CdZnO2 (P3m1), tin replacing cadmium (site 2 of 2), sublattice concentration 1/8
functional: PET-OMat-S (machine-learned potential)
substitutional energy: -0.58 eV

Cd2Sn2GeO8 (P-1), V substituting for Sn, 1 in 4
functional: WC
remark: doubtful: it includes the strain energy of another functional's geometry
substitutional energy: -3.20 eV

Hf2Zr2Si4Se3S (Cm), nickel replacing silicon, sublattice concentration 1/16
functional: r2SCAN+rVV10
remark: doubtful: it includes the strain energy of another functional's geometry
substitutional energy: 1.51 eV

ZrTiSe2Te2 (Pm), phosphorus replacing selenium (next to 2 Ti and 1 Zr), sublattice concentration 1/8
functional: PBE+D3(BJ)
substitutional energy: 1.19 eV

TaNbAl6 (C2/m), mercury replacing aluminum (next to 8 Al, 1 Nb and 3 Ta), sublattice concentration 1/18
functional: MACE-MPA-0 (machine-learned potential)
substitutional energy: 1.48 eV

orthorhombic chromium monoboride, carbon replacing boron, sublattice concentration 1/12
functional: PBE
remark: doubtful: it includes the strain energy of another functional's geometry
substitutional energy: 1.55 eV

tetragonal bismuth(III) oxyiodide, cadmium replacing bismuth, sublattice concentration 1/8
functional: PBE+D3(BJ)
substitutional energy: 1.47 eV

Sn2SiS4 (P2_1/c), gold replacing tin (3-fold site), sublattice concentration 1/8
functional: SevenNet-l3i5 (machine-learned potential)
remark: doubtful: it includes the strain energy of another functional's geometry
substitutional energy: 1.64 eV

Sn2GeSi (P3m1), P substituting for Si (next to 1 Ge and 3 Sn), 1 in 8
functional: PBEsol
substitutional energy: -0.05 eV

Cu2HgSiSe4 (I-4), aluminum replacing silicon, sublattice concentration 1/4
functional: rVV10
remark: doubtful: it includes the strain energy of another functional's geometry
substitutional energy: -1.16 eV

ZnWO4 (P2/c), P substituting for O (2-fold site), 1 in 16
functional: r2SCAN+rVV10
remark: doubtful: it includes the strain energy of another functional's geometry
substitutional energy: 6.61 eV

cubic Laves phase CaAl2, lead replacing aluminum, sublattice concentration 1/16
functional: PBE
substitutional energy: 0.40 eV